DFT results

Crystal & Symmetry & Functional & Average volume per atom [Å3/atom] \\
\hline
CdSeO4 & Cmcm & PBE+U & 14.6 \\